Simulation summary

Task: estimate the rev-vdW-DF2 result for HCOOH on Cp-precovered Rh(211) (1.7 Cp/nm²) (slab area 1.78 × 10⁻¹⁴ cm² per cell) (remark: the search may have missed a lower arrangement of the layer).
Answer: shortest bond from adsorbate O to surface Rh 2.17 Å, longest O-C bond length within the adsorbate 1.31 Å, C-H bond length within the adsorbate 1.10 Å and O-H bond length within the adsorbate 1.03 Å